First-principles data

Within PBEsol, Ni<sub>3</sub>Ag [Fm-3m] (remark: doubtful: it includes the strain energy of another functional's geometry) is found to have a formation enthalpy of 0.32 eV atom⁻¹.

Within PBEsol, Pb<sub>2</sub>SnTiO<sub>6</sub> [P4/mmm] is found to have a formation enthalpy of -1.88 eV atom⁻¹.

ordered Ga<sub>0.5</sub>In<sub>0.5</sub>As<sub>0.5</sub>Sb<sub>0.5</sub> [C2/m] was studied in PET-OMat-S (machine-learned potential), where its formation enthalpy equals 0.05 eV atom⁻¹.

Within rSCAN, ordered Ge<sub>0.75</sub>Si<sub>1.25</sub>C [P3m1] (remark: doubtful: it includes the strain energy of another functional's geometry) is found to have a formation enthalpy of 0.78 eV atom⁻¹.